Calculations on monoclinic Sn2Ge2S3Se (space group Cm) with GGA-PBEsol yield a mean distance d_avg of the 6 nearest atoms from the Ge site of 2.778 Å.